Simulation summary

At the PBE level, a 2D form of HfTiS₄ shows a hole mass (harmonic mean over directions) of 0.200 m_e.
At the PBEsol level, ringwoodite (Mg₂SiO₄) (+3.6% shear, axes [001] and [110]) (remark: doubtful) shows a hole mass (harmonic mean over directions) of 2.286 m_e.
At the PBE level, Na₂BiNbO₆ (space group R3̄, #148) (under 2 GPa pressure) shows a hole mass (harmonic mean over directions) of 3.812 m_e.
At the PBEsol level, InSc3Al2N6 (space group Cm) (on the lattice of InGa3Al2N6) (remark: doubtful) shows a hole mass (harmonic mean over directions) of 1.772 m_e.